Y6InSi2Se3 (C2/m) by r2SCAN+rVV10 -> ε2^inter(0.5 eV) 35, ε2^inter(0.75 eV) 24, ε2^inter(1 eV) 21, ε2^inter(1.25 eV) 17, ε2^inter(1.5 eV) 12, ε2^inter(2 eV) 11
Bi8Te3 (bismuth telluride) (R-3m) by r2SCAN+rVV10 -> ε2^inter(0.5 eV) 52, ε2^inter(0.75 eV) 42, ε2^inter(1 eV) 39, ε2^inter(1.25 eV) 41, ε2^inter(1.5 eV) 48, ε2^inter(2 eV) 52
Y-Ni compound Y2Ni3 (Immm) by r²SCAN -> ε2^inter(3 eV) 13, ε2^inter(5 eV) 5.9
Sr2InGaN (strontium indium gallium nitride) (P21/m) by r2SCAN+rVV10 -> ε2^inter(0.5 eV) 9.7, ε2^inter(0.75 eV) 7.7, ε2^inter(1 eV) 6.8, ε2^inter(1.25 eV) 7.2, ε2^inter(1.5 eV) 7.9, ε2^inter(2 eV) 8.2
Pd-Ag-Au compound PdAgAu (I4mm) by r²SCAN -> ε2^inter(0.5 eV) 31, ε2^inter(0.75 eV) 13, ε2^inter(1 eV) 14, ε2^inter(1.25 eV) 16, ε2^inter(1.5 eV) 16, ε2^inter(2 eV) 15
Y-In-Ga compound Y5In2Ga (Pbam) by r²SCAN -> ε2^inter(0.5 eV) 49, ε2^inter(0.75 eV) 37, ε2^inter(1 eV) 33, ε2^inter(1.25 eV) 33, ε2^inter(1.5 eV) 27, ε2^inter(2 eV) 15
CaIr6Ge3Si (P-6m2) by r²SCAN -> ε2^inter(3 eV) 15, ε2^inter(5 eV) 10
Nb-V-Ni compound NbVNi2 (P4/mmm) by r²SCAN -> ε2^inter(3 eV) 18, ε2^inter(5 eV) 10
Ti3AuC (titanium gold carbide) (P21/m) by r²SCAN -> ε2^inter(0.5 eV) 70, ε2^inter(0.75 eV) 44, ε2^inter(1 eV) 29, ε2^inter(1.25 eV) 24, ε2^inter(1.5 eV) 23, ε2^inter(2 eV) 19
V-Ga-Al compound V6GaAl (Pm-3) by r²SCAN -> ε2^inter(0.5 eV) 77, ε2^inter(0.75 eV) 51, ε2^inter(1 eV) 40, ε2^inter(1.25 eV) 35, ε2^inter(1.5 eV) 29, ε2^inter(2 eV) 28
La-Mg-Zn compound LaMg2Zn4 (I4/mmm) by r²SCAN -> ε2^inter(0.5 eV) 66, ε2^inter(0.75 eV) 59, ε2^inter(1 eV) 47, ε2^inter(1.25 eV) 43, ε2^inter(1.5 eV) 47, ε2^inter(2 eV) 32
Y6Sb2AsTe3 (C2/m) by r2SCAN+rVV10 -> ε2^inter(0.5 eV) 34, ε2^inter(0.75 eV) 12, ε2^inter(1 eV) 7.1, ε2^inter(1.25 eV) 3.1, ε2^inter(1.5 eV) 2.3, ε2^inter(2 eV) 4.3
Y-Cu-In compound Y3Cu8In (R3m) by r²SCAN -> ε2^inter(0.5 eV) 103, ε2^inter(0.75 eV) 59, ε2^inter(1 eV) 43, ε2^inter(1.25 eV) 33, ε2^inter(1.5 eV) 24, ε2^inter(2 eV) 18
Sr-Ga-Al compound Sr3Ga4Al7 (C2/m) by r²SCAN -> ε2^inter(0.5 eV) 91, ε2^inter(0.75 eV) 71, ε2^inter(1 eV) 47, ε2^inter(1.25 eV) 34, ε2^inter(1.5 eV) 29, ε2^inter(2 eV) 30
scandium monotelluride (ScTe) (P63/mmc) by r²SCAN -> ε2^inter(0.5 eV) 66, ε2^inter(0.75 eV) 55, ε2^inter(1 eV) 26, ε2^inter(1.25 eV) 14, ε2^inter(1.5 eV) 8.8, ε2^inter(2 eV) 3.2
Sr-Ni-Pt-Al compound Sr2NiPtAl4 (Amm2) by r²SCAN -> ε2^inter(3 eV) 9.8, ε2^inter(5 eV) 5.0